- MgCd2ZnS4 in Pm: r2SCAN+D4 electron effective mass 0.20 m₀
- CdMg2S2Se in R3m: PET-OMat-S+D3(BJ) (machine-learned potential) average volume per atom 24 Å^3/atom
- YCoC (yttrium cobalt carbide) in P42/mmc: PBEsol+SOC N(E) within ~0.4 eV of E_F 0.694 states/eV per atom, largest local spin magnetic moment μ_spin 0.436 Bohr magnetons, largest magnitude of the atomic orbital moment μ_L 0.014 Bohr magnetons
- TlIn3H4Se4 in P1: MACE-MPA-0+D3(BJ) (machine-learned potential) formation energy per atom -0.3 eV/atom